DFT results

Crystal, Space group, System, Method, Remark, Result
w-aluminum nitride, -, "B_Al–B_Al complex, charge +1, C1 symmetry, atom: the defect's B with the shorter distance to its nearest N, with 3 N as neighbours", r2SCAN, -, on-site force constant along the stiffest axis (all other atoms fixed) 27.3 eV/Å²; intermediate principal value of the onsite force-constant tensor Φ_ii (all other atoms clamped) 26.9 eV/Å²; lowest eigenvalue of the single-atom Hessian (all other atoms frozen) 17.7 eV/Å²
an extra Ru atom in amorphous Ge2As3Se5, -, mean over cells' lowest sites, PBEsol on r²SCAN geometries, "not checked against measurements; a learned potential made the glass; the guest binds to a flaw of the glass in some cells; charge or spin leaves the guest in some cells; a charge between them is left out, as it didn't stay on the guest; inside a band", (4+/2+) charge transition level above the VBM -0.58 eV
"indium zinc oxide (amorphous, 1 In per 3 Zn)", -, "O atom (bonded to 1 In and 3 Zn; 2.42 Å from the defect) at interstitial H (charge -1; as H on metal; nearest metals Zn at 1.6 Å, Zn at 1.7 Å, Zn at 2.0 Å, Zn at 2.6 Å and Zn at 3.4 Å)", r2SCAN, "not checked against measurements; a learned potential made the glass; usually not the lowest form at this charge; without the cell's charged background, about 0.2 eV higher per unit of positive charge; with the core hole its sign may differ", "O 1s binding energy shift without final-state effects, relative to the O average in the defect-free film -0.35 eV; initial-state contribution to the O 1s binding energy shift, referenced to the same atom with no defect present -0.02 eV"
4H-silicon carbide, -, "Si_C–N_C complex, 4H polytype, charge 0, spin 1/2, on the hexagonal site of C and the quasi-cubic site of C, about Cs symmetry, nucleus: N with 4 Si at 1.88 to 1.91 Å, part of the defect, 1.91 Å from the atom with the most spin", r²SCAN on HSE06 geometries, this charge is never the stable one, ¹⁴N nuclear quadrupole coupling constant -0.88 MHz; net unpaired spin inside the atomic Voronoi polyhedron 0.062 electrons
wurtzite zinc oxide, -, "Pt interstitial migration, path: the lowest for long-range travel within one plane, charge +1", PBEsol, a rival form or path lies close; the supercell may bias an open shell's anisotropy; not checked against measurements, "strain derivative of the migration barrier for biaxial strain in the (001) plane (tensile positive) -34 meV/%; min. dE_m/dε over orientations (uniaxial stress ∥ [100], tensile ε > 0) -29 meV/%; max. dE_m/dε over orientations (uniaxial stress ∥ [100], tensile ε > 0) 5 meV/%"
Pd at the (213̄1) twin boundary in hcp Ru, -, "Ru substitutional site, 2.2 Å off the boundary plane, 1 solute/0.93 nm²", r2SCAN, this method missed its lab check, "dopant or impurity segregation energy, bulk Ru substitutional site as zero (negative if trapped) -0.30 eV"
pristine rhodium (111) substrate, -, "surface Rh atom (bonded to 9 Rh, and to Co of the adsorbate; level with the adsorbate-free surface's top heavy atom; one of 3 alike) beside the adsorbed product of the step Co(C5H5)(CO)* → Co(C5H5)* + CO* (earlier: CoCp(CO)2 dissociates at its bond to CO), adsorbed at an areal density of 1.01/nm²", r²SCAN ΔSCF on r²SCAN+rVV10 geometries, "its lab check passed, but had no case like this; may be in another magnetic state; the product may have lower forms", Rh 3d5/2 core-level binding energy relative to E_F (calibrated against one experimental peak) 306.95 eV; binding energy offset of the rhodium 3d5/2 photoemission peak from the substrate's own peak -0.27 eV; initial-state component of the Rh 3d5/2 binding energy shift with respect to the substrate line -0.31 eV; relaxation contribution to the Rh 3d5/2 chemical shift with respect to the substrate peak 0.04 eV
β-Ga2O3, C2/m, "Li on Ga's site next to S on O's site, charge +1, spin 1/2, on the Ga site with 4 O at a mean 1.84 Å and the O site with 3 Ga at a mean 1.91 Å, about C1 symmetry, nucleus: O with 1 S at 1.59 Å, 1 Ga at 1.94 Å and 1 Li at 1.94 Å, 1.59 Å from the atom with the most spin", HSE06, this charge is never the stable one, smallest-magnitude principal value of the ¹⁷O hyperfine tensor 10.4 MHz; principal component of A(¹⁷O) with the second-largest magnitude 12.4 MHz; principal component of A(¹⁷O) with the largest absolute value -66.3 MHz; core-polarization contribution to the ¹⁷O isotropic hyperfine coupling constant 20.8 MHz